NbRhCo2 in P4/mmm, no. 123, substitutional copper on the rhodium site, substituted fraction x = 1/8 by MS1 (remark: doubtful: the cells may differ in a second way, such as a distortion that only some of them made, so their differences needn't come from the stated change) → mean density of states in a window of roughly ±0.4 eV centred on EF 0.630 states/eV per atom
ordered LiMg0.5Cd0.5Bi in P-4m2, no. 115, neutral missing bismuth atom, 24-atom supercell, referenced to the pure elements by LDA (remark: doubtful: it includes the strain energy of another functional's geometry) → E_form 2.39 eV